crystal & space group & system & functional & remark & result \\
\hline
the aqueous equilibrium [VO2(H2O)4]⁺ + H4SiO4 ⇌ [VO(H3SiO4)(OH)(H2O)3]⁺ + H2O & - & ligand, in any protonation state: silicate & r²SCAN-D4/SMD//B3LYP-D4 with no outer waters & not checked against measurements, and ωB97M-V/SMD's mean absolute error on binding constants is 8.1 log units & log K$_{eq}$ at 25 °C 1.7 \\
vacuum-separated Hf$_{0.5}$Zr$_{0.5}$O$_2$ (011) slab containing 12 cation planes and constructed from the non-centrosymmetric orthorhombic structure (space group Pca2_1) & - & polarization along c, alternating Hf and Zr planes, 1×2 supercell, 1 O²⁻ moved from the negative to the positive surface per 75 Å² cell & r²SCAN+rVV10 & not checked against measurements; rough, as the bare film leaves this phase & energy change ΔE on adding charges to the faces of the bare film, per pair (negative if exothermic) 0.706 eV \\
gas-phase reaction In(OiPr)3 + H2O → In(OH)(OiPr)2 + iPrOH & - & - & ωB97M-V//PBE0-D3(BJ) & not checked against measurements & ΔH$_{rxn}$ at 298 K 6.9 kJ/mol; Gibbs free energy change of the reaction at 298 K and 1 bar -8 kJ/mol; Gibbs free energy change of the reaction at 500 K and 1 bar -20 kJ/mol; Gibbs free energy change of the reaction at 700 K and 1 bar -33 kJ/mol \\
rutile TiO2 with 1 Al for Ti and 1 Ta for Ti in 8 formula units & - & lowest arrangement found, (110) film at +2% biaxial strain, space group P1 & DFT (LDA) & not checked against measurements; for one orientation of the dopants & strain energy relative to the unstrained cell 42.2 meV per formula unit; average in-plane stress σ$_{avg}$ (> 0 for tension) 9.9 GPa \\
α-quartz SiO2 & P3221 & interstitial Ag, charge 0, spin 1/2, about C2 symmetry, nucleus: O with 2 Si at 1.61 Å, 3.38 Å from the atom with the most spin, mean of 2 alike & r²SCAN on HSE06 geometries & this charge is never the stable one; in a test radical the isotropic part was over 25% off the all-electron value & isotropic ¹⁷O HFCC -9.58 MHz; axial component of the ¹⁷O hyperfine tensor, (A∥ − A$_{iso}$)/2 -0.99 MHz \\
monoclinic HfO$_2$ & P2$_1$/c & copper interstitial (Cu$_{\mathrm{i}}$), charge 0, spin 1/2, about C1 symmetry, nucleus: Cu with 4 O at 1.95 to 2.37 Å and 4 Hf at 2.57 to 2.74 Å, part of the defect and with the most spin & PBEsol on HSE06 geometries & not checked against measurements; this charge is never the stable one & ⁶³Cu quadrupole coupling constant C$_Q$ -32.7 MHz \\
formation of the I⁺ fragment ion from gaseous SnHI$_2$⁺ by neutral loss of SnHI & - & - & ωB97M-V//ωB97X-D3(BJ) & not checked against measurements & 0 K dissociation energy 3.99 eV \\
anosovite-type Ta$_3$N$_5$ & - & magnesium substituting for tantalum (MgTa), site 8f (6 × N, mean bond length 2.09 Å) & DD-RSH-CAM & this charge state isn't settled & closest magnesium–nitrogen distance, charge state +1 2.05 Å; magnitude of the Mg displacement from its lattice site for defect charge +1 0.22 Å; closest magnesium–nitrogen distance, charge state 0 2.05 Å; magnitude of the Mg displacement from its lattice site for defect charge 0 0.21 Å; closest magnesium–nitrogen distance, charge state -3 2.06 Å; magnitude of the Mg displacement from its lattice site for defect charge -3 0.04 Å \\
amorphous-phase InGaZnO$_4$ & - & Zn atom (with a share of the trapped electrons; neighbours O at 1.95, 2.00 and 2.14 Å; nearest metal Zn at 2.48 Å; 3.54 Å from the defect) at interstitial H (charge -1; as a hydroxyl; nearest metals Zn at 2.3 Å, In at 2.4 Å, Zn at 2.4 Å, Zn at 2.5 Å and Zn at 2.8 Å) & DFT (r2SCAN) & a learned potential made the glass; it may ionize in a larger cell; metals trap two of the electrons, and in HSE06 such forms are almost never as stable as charge +1; includes a lasting rearrangement of the glass & n$_s$(defect) − n$_s$(no defect) within the same atom's sphere 0.10 \\
tetragonal (P42/nmc) HfO2 with La on 6.25% of the cation sites and compensating vacancies on 1.56% of the O sites & - & clamped to the polar phase's (111) plane at +1% biaxial strain, in its own lowest orientation, one quasi-random Hf30La2O63 cell & r²SCAN+rVV10 & not checked against measurements; the tetragonal cell is distorted, and is tetragonal only on average & ε$_∞$ (mean) 4.70 \\
amorphous InGaZnO_x (In/Ga/Zn molar ratio 5/1/3) & - & O atom (bonded to 2 In and 2 Zn; 3.45 Å from the defect) at interstitial H (charge +1; as a hydroxyl; nearest metals In at 2.3 Å, In at 2.5 Å, In at 2.6 Å, Ga at 2.6 Å and In at 3.2 Å) & DFT (r2SCAN) & not checked against measurements; a learned potential made the glass; without the cell's charged background, about 0.2 eV higher per unit of positive charge; with the core hole its sign may differ & initial-state O 1s core-level shift (CLS) from the mean O binding energy in the defect-free film -0.17 eV; O 1s binding energy shift in the initial-state approximation, relative to the same atom without the defect 0.01 eV \\
the gas-phase reaction cyclo[C(CH2CH3)(SiH3)CHCHCHCH] → cyclo[C(SiH3)CHCHCHCH] + C2H5 & - & - & a collision-limit estimate on r²SCAN-D4//PBE0-D3(BJ) with Lindemann falloff & not checked against measurements & log10 of the upper limit to the rate constant in s⁻¹ at 300 °C in 100 Pa of N$_2$ -2.8 \\
threefold-coordinated Si atom bonded to two Si and one O, close to the interface of HfO$_2$/SiO$_2$ on Si(001) & - & 0.5 Å into the Si from interface 4, the lower (001) face of Si against SiO2, total charge 0, reaction: Si• + H2 → Si-H + H & hybrid DFT (HSE06) & one path at one site in one model; the released atom ends up bonded, not free; this method missed its lab check & energy of the initial state with respect to the neutral dangling bond plus free H$_2$ -0.11 eV; transition-state energy, E$_{TS}$, with the bare neutral dangling bond and H$_2$ in the gas phase as the energy zero 0.91 eV; E(separated products) − E(separated reactants) 0.89 eV \\
3-hexyne adsorbed on amorphous Si3N4 with 4.3 NH2 and 4.3 NH per nm² & - & molecular adsorption, coverage 0.86 nm⁻² & ωB97M-V//r²SCAN+rVV10 & not checked against measurements; one small patch, and a learned potential made the glass; the surface is metastable, as it has a lower form; at best metastable, as a reacted form is lower in r2SCAN+rVV10 & adsorption energy E$_{ads}$ (negative = exothermic) -0.82 eV \\
Ti(C$_2$H$_5$)F$_3$ on the γ-TiAl(110) surface terminated by Al & - & - & rev-vdW-DF2 & this method missed its lab check & formation energy referenced to solid Ti and gas-phase CH$_4$, HF and H$_2$ -5.28 eV \\
gas-phase protolysis Ir(acac)(cod) + HCl → Ir(cod)Cl + Hacac & - & Hacac: acetylacetone (enol), acac: acetylacetonate, cod: 1,5-cyclooctadiene & ωB97M-V//ωB97X-D3(BJ) & this method missed its lab check on transition metals' reaction enthalpies & Δ$_r$H(298 K) 69.7 kJ/mol; reaction Gibbs free energy (T = 100 °C, p = 1 bar) 47.3 kJ/mol; reaction Gibbs free energy (T = 200 °C, p = 1 bar) 41.1 kJ/mol; reaction Gibbs free energy (T = 300 °C, p = 1 bar) 35.0 kJ/mol; reaction Gibbs free energy (T = 400 °C, p = 1 bar) 29.1 kJ/mol \\